Computed values

ωB97M-V/SMD//B3LYP-D4 run on second transition state of Ga-N bond breaking during aqueous etching of GaN with HCl (modeled by the GaCl2(H2O)-NH2 cluster), 3 further explicit waters, etchant at 1 mol/L, its parts already together, a path on which the metal first binds the new group; at this point: Ga-N breaks and H transfer finished: WBI of the Ga–N bond to the leaving group = 0.13, IAO atomic charge at the Ga centre = 0.90 e, partial charge on the leaving nitrogen from intrinsic atomic orbital analysis = -0.83 e
ωB97M-V/SMD//B3LYP-D4 run on the second transition state in the aqueous cleavage of the Ga-N bond of Ga(OH)2(H2O)-NHGa(OH)2(H2O) (a cluster model of GaN) by H3PO4, 3 further explicit waters, etchant at 1 mol/L, a path on which the metal first binds the new group; at this point: Ga-N breaks and H transfer finished: WBI of the Ga–N bond to the leaving group = 0.08, IAO atomic charge at the Ga centre = 1.36 e, partial charge on the leaving nitrogen from intrinsic atomic orbital analysis = -0.99 e
ωB97M-V/SMD//B3LYP-D4 run on first transition state for cleavage of the Ga–N bond in the GaN cluster model Ga(OH)2(H2O)-NHGa(OH)2(H2O) by HF2⁻ in aqueous solution, 3 further explicit waters, etchant at 1 mol/L, a path on which the metal first binds the new group; at this point: Ga-F forms finished: WBI of the Ga–N bond to the leaving group = 0.51, IAO atomic charge at the Ga centre = 1.33 e, partial charge on the leaving nitrogen from intrinsic atomic orbital analysis = -0.95 e, bond order (Wiberg) of the nascent Ga–F bond = 0.16
ωB97M-V/SMD//B3LYP-D4 run on second transition state of Ga-N bond breaking during aqueous etching of GaN with NH3 (modeled by the Ga(OH)2(H2O)-NHGa(OH)2(H2O) cluster), 3 further explicit waters, etchant at 1 mol/L, a path on which the metal first binds the new group; at this point: Ga-N breaks finished: WBI of the Ga–N bond to the leaving group = 0.10, IAO atomic charge at the Ga centre = 1.31 e, partial charge on the leaving nitrogen from intrinsic atomic orbital analysis = -0.99 e
ωB97M-V/SMD//B3LYP-D4 run on aqueous [Ga(OH)3-NH2]⁻, before any attack on the bond shown by the dash (remark: continuum solvation is poor at so high a charge) finished: WBI of the Ga–N bond to the leaving group = 0.75, IAO atomic charge at the Ga centre = 1.28 e, partial charge on the leaving nitrogen from intrinsic atomic orbital analysis = -1.07 e, orbital energy of the HOMO = -9.081 eV, LUMO level (possibly a diffuse orbital) = 0.634 eV
ωB97M-V/SMD//B3LYP-D4 run on second activated complex formed when an aqueous H2PO4⁻ ion cleaves the gallium–nitrogen bond of the GaN model compound Ga(OH)2(H2O)-NHGa(OH)2(H2O), 3 further explicit waters, etchant at 1 mol/L, a path on which the metal first binds the new group; at this point: Ga-N breaks finished: WBI of the Ga–N bond to the leaving group = 0.12, IAO atomic charge at the Ga centre = 1.32 e, partial charge on the leaving nitrogen from intrinsic atomic orbital analysis = -0.99 e
ωB97M-V/SMD//B3LYP-D4 run on intermediate (INT) along the aqueous-phase pathway for Ga–N bond breaking by Cl⁻ in the Ga(OH)2(H2O)-NHGa(OH)2(H2O) cluster model of GaN, 3 further explicit waters, etchant at 1 mol/L, a path on which the metal first binds the new group; at this point: with the bond whole and a new group other than water on the metal finished: WBI of the Ga–N bond to the leaving group = 0.52, IAO atomic charge at the Ga centre = 1.19 e, partial charge on the leaving nitrogen from intrinsic atomic orbital analysis = -0.96 e, Ga–Cl Wiberg index for the newly created bond = 0.80
ωB97M-V/SMD//B3LYP-D4 run on intermediate (INT) along the aqueous-phase pathway for Ga–N bond breaking by F⁻ in the Ga(OH)2(H2O)-NHGa(OH)2(H2O) cluster model of GaN, 3 further explicit waters, etchant at 1 mol/L, a path on which the metal first binds the new group; at this point: with the bond whole and a new group other than water on the metal finished: WBI of the Ga–N bond to the leaving group = 0.56, IAO atomic charge at the Ga centre = 1.40 e, partial charge on the leaving nitrogen from intrinsic atomic orbital analysis = -0.95 e, Ga–F Wiberg index for the newly created bond = 0.57
ωB97M-V/SMD//B3LYP-D4 run on second transition state in the aqueous cleavage of the Ga-N bond of [Ga(OH)3-NH2]⁻ (a cluster model of GaN in an alkali) by H3PO4, 3 further explicit waters, etchant at 1 mol/L, a path on which the metal first binds the new group; at this point: Ga-N breaks finished: WBI of the Ga–N bond to the leaving group = 0.10, IAO atomic charge at the Ga centre = 1.32 e, partial charge on the leaving nitrogen from intrinsic atomic orbital analysis = -0.83 e
ωB97M-V/SMD//B3LYP-D4 run on transition state in the aqueous cleavage of the Ga-N bond of Ga(OH)2(H2O)-NHGa(OH)2(H2O) (a cluster model of GaN) by OH⁻, 3 further explicit waters, etchant at 1 mol/L, hydrolysis; at this point: Ga-N breaks finished: WBI of the Ga–N bond to the leaving group = 0.14, IAO atomic charge at the Ga centre = 1.30 e, partial charge on the leaving nitrogen from intrinsic atomic orbital analysis = -0.98 e